Simulation summary

Task: estimate the PBEsol result for tetragonal Ca3Ag2Zn intermetallic (space group P4/mmm).
Answer: formation energy -0.26 eV atom⁻¹

Q: What does HSE06+D3(BJ) give for trigonal ordered HfS0.6SeTe0.4 (space group P3m1)?
A: The density of states N(E) averaged over approximately E_F ± 0.4 eV is 0.147 states/eV per atom.

Q: What does r2SCAN+D3(BJ)-ATM give for Bi substituting for Zr in cubic zirconium pyrovanadate (space group Pa-3) (1 in 4)?
A: The net μ_spin per cell is 1 μB and the max. atomic spin moment m_s is 0.169 μB.

Q: What does HSE06 give for Li substituting for Al (next to 6 Al and 8 Ru) in tetragonal Ru2Al3 intermetallic (space group I4/mmm) (1 in 15)?
A: The density of states N(E) averaged over approximately E_F ± 0.4 eV is 0.228 states/eV per atom.

Q: What does r2SCAN+SOC give for neutral H in an interstitial position in triclinic SrPtAu11 intermetallic (space group P-1) (26-atom cell)?
A: The density of states N(E) averaged over approximately E_F ± 0.4 eV is 0.261 states/eV per atom.

Q: What does HSE06 give for triclinic ordered Al0.3In0.1Ga0.6P (space group P1)?
A: The calculated band gap is 2.28 eV.

Q: What does rigid-ion Morse (force field) give for γ-lithium iron dioxide (space group I41/amd)?
A: The atomic volume is 8.4 A^3/atom.

Task: estimate the LDA result for the (100) surface plane of tetragonal VRuNiGa intermetallic (space group I-4m2) (3.8 Å film).
Answer: workfunction 4.93 eV

Task: estimate the HSE03 result for VNi7 (space group Amm2).
Answer: atomic volume 10.6 A^3/atom

Task: estimate the HSE06 result for TiNb2Mo3 (space group Amm2) (remark: doubtful: it includes the strain energy of another functional's geometry).
Answer: formation energy -0.05 eV atom⁻¹

Task: estimate the BEEF-vdW result for tetragonal uranium copper antimonide UCuSb2 (space group P4/nmm).
Answer: density of states N(E) averaged over approximately E_F ± 0.2 eV 1.354 states/eV per atom, spin polarization ratio near the Fermi energy 80.74 % and max. atomic spin moment m_s 2.356 μB

Task: estimate the PET-OMAD-S (machine-learned potential) result for triclinic Sc13Cu11B2O26 (space group P1) (close pair) (remark: doubtful: the cells may differ in a second way, such as a distortion that only some of them made, so their differences needn't come from the stated change).
Answer: E(pair) − E(isolated defects) -0.622 eV

Q: What does PET-OMat-S (machine-learned potential) give for the (010) surface plane of monoclinic PdAuBi4 intermetallic (space group P21/c) (13.6 Å film)?
A: The γ_surf is 0.33 J m-2.

Q: What does r2SCAN give for the (110) surface plane of tetragonal RuCo4Al5 intermetallic (space group P4/mmm) (8.1 Å film)?
A: The workfunction is 4.86 eV.

Q: What does r2SCAN give for a neutral Ba vacancy (4-fold site) in Ba8IrO2 (space group P-1) (33-atom cell, from the pure elements)?
A: The defect formation enthalpy ΔH_f is 1.14 eV.

Q: What does PBEsol give for Ag substituting for Ca (4-fold site) in orthorhombic calcium tin fluoride Ca3SnF2 (space group Cmcm) (1 in 12)?
A: The substitutional energy is 2.74 eV.

Q: What does PBEsol give for Cu substituting for Mn (8-fold site) in tetragonal Mn3Al4 intermetallic (space group I4/mmm) (1 in 15)?
A: The substitutional energy is 0.77 eV.

Task: estimate the BEEF-vdW result for a neutral Si vacancy in USiS (space group P4/nmm) (24-atom cell).
Answer: density of states N(E) averaged over approximately E_F ± 0.4 eV 1.591 states/eV per atom, spin polarization ratio near the Fermi energy 64.19 %, net μ_spin per cell 16.27 μB and max. atomic spin moment m_s 1.959 μB

Q: What does r2SCAN+D3(BJ) give for rhombohedral aluminum lead bromide Al2PbBr6 (space group R3)?
A: The directionally averaged hole effective mass (harmonic mean) is 1.285 m₀, the Hill shear modulus is 4.95 GPa, the E_VRH is 12.68 GPa, the elastic stiffness c11 is 20.95 GPa, the elastic stiffness c12 is 6.12 GPa and the elastic stiffness c13 is 3.51 GPa.

Q: What does r2SCAN give for the (001) surface plane of tetragonal Ca8Y intermetallic (space group I4/mmm) (8.2 Å film)?
A: The γ_surf is 0.53 J m-2.

Q: What does r2SCAN give for the (110) surface of Pt2ZnSi2 (space group C2/m) (8.2 Å film)?
A: The workfunction is 4.88 eV.

Q: What does PBEsol give for orthorhombic hafnium molybdenum platinum silicide Hf2MoPtSi2(010) surface (space group Pmc21) (15.4 Å film)?
A: The density of states N(E) averaged over approximately E_F ± 0.2 eV is 0.791 states/eV per atom.

Q: What does LDA give for trigonal Ge2Si5C5 (space group P3m1)?
A: The density of states N(E) averaged over approximately E_F ± 0.4 eV is 0.107 states/eV per atom.

Task: estimate the HSE12s result for a (110) film of TaNbVW (about 11 Å thick, with Mo for the outermost Nb).
Answer: calculated band gap 0.00 eV